Calculated properties

| crystal | system | method | remark | result | experimental value |
|---|---|---|---|---|---|
| ZrC(100)/Li3N(10-10) interface | - | r2SCAN+rVV10 | this method failed a lab check: work of separation | work of separation 1.05 J/m² | - |
| V3Sn(100)/ZrSi2(010) interface | - | r2SCAN+rVV10 | - | work of separation 3.85 J/m²; shortest distance across 2.26 Å; contact potential -1.41 eV | - |
| BaCO3(101)/Rb2PtC2(10-10) heterostructure | - | r2SCAN+rVV10 with HSE06 band edges | - | valence offset (film less substrate) -3.32 eV; conduction offset (film less substrate) 1.46 eV | - |
| Sn(100)/VNi3(101) interface | - | r2SCAN+rVV10 | - | work of separation 3.44 J/m²; shortest distance across 2.41 Å; contact potential -0.48 eV | - |
| Mg substituting for Ga or In at the In0.5Ga0.5P/GaAs(001) interface | 1.56×10¹⁴ atoms/cm² | HSE06 | - | segregation energy (from the interior of GaAs) -0.17 eV; segregation energy (from the interior of In0.5Ga0.5P) -0.16 eV; partition energy (inside In0.5Ga0.5P less inside GaAs) -0.01 eV | - |
| YSe(100)/tetragonal PbTiO3(100) interface | - | r2SCAN+rVV10 | this method failed a lab check: work of separation | work of separation 2.77 J/m² | - |
| In0.375Al0.625As0.5P0.5/In0.625Ga0.375As0.0625P0.9375 heterojunction (substrate: GaAs0.875Sb0.125(110)) | - | HSE06 + SOC | - | electron barrier from the first layer into the second -0.242 eV; hole barrier from the first layer into the second -0.131 eV; calculated first layer's gap 2.025 eV; calculated second layer's gap 1.652 eV | - |
| cubic CdSe(100)/ZnSnAs2(100) heterostructure, coincidence cell 3 | - | HSE06 | not checked against measurements | valence offset (film less substrate) -0.73 eV; conduction offset (film less substrate) 0.00 eV | - |
| Cl as an interstitial at the interface of NiSi(100) on Si(111) | 1.3×10¹⁴ per cm² | HSE06 | another sort of site lies lower; a lone dopant may differ; an idealized interface; the same calculation in r2SCAN failed its lab check | shift of the electron barrier (doped less clean) 0.16 eV | - |
| CoAl(110) on top of BaO(001) (rock salt type) | - | r2SCAN+rVV10 with HSE06 band edges | - | electron barrier 1.80 eV | - |
| Sr2NI(0001)/Ba3P4(010) interface | - | r2SCAN+rVV10 | - | work of separation 0.28 J/m²; shortest distance across 3.32 Å; interface dipole 0.70 eV | - |
| Mg on Si(111) | - | r2SCAN with HSE06 band edges | - | electron barrier 0.46 eV; hole barrier 0.66 eV | Mg on Si: Schottky barrier for electrons 0.6 eV (300 K, n-type; average where reported values spread), Schottky barrier for holes 0.56 eV (single crystal, (111) face, p-type, C-V) |